First-principles data

According to scalar-relativistic r2SCAN, an isolated neutral C–Pd atom pair (most stable electronic state found within the spin-unrestricted approach) has a net number of unpaired spins at a separation of 0.45 Å of 2, a net number of unpaired spins at a separation of 0.5 Å of 2, a net number of unpaired spins at a separation of 0.6 Å of 2, a net number of unpaired spins at a separation of 0.7 Å of 0.00, a net number of unpaired spins at a separation of 0.8 Å of 0.00 and a net number of unpaired spins at a separation of 0.9 Å of 0.00. At the r²SCAN level, polar o-Hf0.5Zr0.5O2 with 3.12% of the cations replaced by Ca and 1.56% of the O sites left vacant as compensation (zero stress, single Zr16Hf15CaO63 SQS cell, homogeneous polarization switching with polar and spacer layers interchanged) (remark: not checked against measurements) shows an E_reversed − E_initial (dopants fixed in place) of 16.0 meV per formula unit and a ½ΔP on switching, c-axis component of 47.5 μC/cm2.